DFT results

With DD-PBE0 on HSE06 geometries, we obtain for a Hg dopant on a Ti site in tetragonal strontium titanium trioxide (I4/mcm) (charge -1, spin 1/2, about C1 symmetry, nucleus: Sr with 11 O at 2.54 to 2.91 Å, 3.41 Å from the atom with the most spin, mean of 2 alike) (remark: this charge is never the stable one; some of the distortion may be the host's own; the isotropic part lacks core polarization) an isotropic ⁸⁷Sr hyperfine coupling a of 0.99 MHz and an axial ⁸⁷Sr hyperfine coupling b (A∥ = a + 2b) of 0.01 MHz. With DFT-HSE06, we obtain for a defect pair of a Sr dopant on a Hf site and a W dopant on a Hf site in hafnium zirconate (Pc) (polar orthorhombic phase, Hf and Zr in alternate (001) planes, charge -2, spin 1, about C1 symmetry, nucleus: Sr with 8 O at 2.26 to 3.02 Å, part of the defect, 3.71 Å from the atom with the most spin) (remark: the isotropic part lacks core polarization) an isotropic ⁸⁷Sr hyperfine coupling a of -0.23 MHz and an axial ⁸⁷Sr hyperfine coupling b (A∥ = a + 2b) of -0.14 MHz.